At the DFT-PBE level, a (11-20) slab of NbTiCN (space group No. 160) (9.2 Å thick film) (remark: doubtful) shows an electronic density of states near the Fermi level (within about 0.2 eV) of 0.327 states/eV per atom. According to PBE+D3, a (110) slab of B2 AuMg (16.1 Å thick film) has an electronic density of states near the Fermi level (within about 0.2 eV) of 0.319 states/eV per atom. According to DFT-r2SCAN, a (001) slab of δ-titanium mononitride (10.6 Å thick film) has an electronic density of states near the Fermi level (within about 0.2 eV) of 0.418 states/eV per atom. According to DFT-PBE, a (110) slab of chromium disilicide (CrSi2) (space group No. 139) (8.7 Å thick film) (remark: doubtful) has an electronic density of states near the Fermi level (within about 0.2 eV) of 0.728 states/eV per atom.